We ran r2SCAN+rVV10 with HSE06 band edges on altaite (lead telluride) and found that its p type limit above valence band is -0.32 eV and its n type limit below conduction band is 0.06 eV.
We ran r2SCAN+rVV10 with HSE06 band edges on InTe (indium monotelluride) [R-3m] and found that its p type limit above valence band is -0.80 eV.
We ran r2SCAN with HSE06 band edges on fergusonite yttrium niobate [C2/c] (remark: only lower bounds) and found that its p type limit above valence band is 1.26 eV and its n type limit below conduction band is 0.42 eV.
We ran r2SCAN with HSE06 band edges on C54 RuAl<sub>2</sub> and found that its p type limit above valence band is -1.25 eV and its n type limit below conduction band is -0.29 eV.
When InS (indium monosulfide) [R3m] is calculated with r2SCAN+rVV10 with HSE06 band edges, the p type limit above valence band is 0.03 eV and the n type limit below conduction band is -0.63 eV.
We ran r2SCAN with HSE06 band edges on SrLaMgTaO<sub>6</sub> [Pc] and found that its p type limit above valence band is 2.15 eV and its n type limit below conduction band is 1.19 eV.
When CdAsP [I2<sub>1</sub>2<sub>1</sub>2<sub>1</sub>] is calculated with r2SCAN with HSE06 band edges, the p type limit above valence band is 0.00 eV and the n type limit below conduction band is -0.36 eV.
When B<sub>6</sub>O (boron suboxide) [R-3m] is calculated with r2SCAN with HSE06 band edges, the p type limit above valence band is -1.33 eV and the n type limit below conduction band is -1.21 eV.
When LiTlHPO<sub>3</sub> [C2] is calculated with r2SCAN+rVV10 with HSE06 band edges, the p type limit above valence band is 1.78 eV and the n type limit below conduction band is 1.83 eV.
We ran r2SCAN+rVV10 with HSE06 band edges on TlCuThSe<sub>3</sub> [Cmcm] (remark: only lower bounds) and found that its p type limit above valence band is 0.06 eV and its n type limit below conduction band is 0.80 eV.
When CaY<sub>2</sub>S<sub>4</sub> [Pnma] is calculated with r2SCAN with HSE06 band edges, the p type limit above valence band is 1.10 eV and the n type limit below conduction band is -0.53 eV.
When magnesite (magnesium carbonate) [R-3c] is calculated with r2SCAN with HSE06 band edges (remark: only lower bounds), the p type limit above valence band is 0.53 eV and the n type limit below conduction band is 1.86 eV.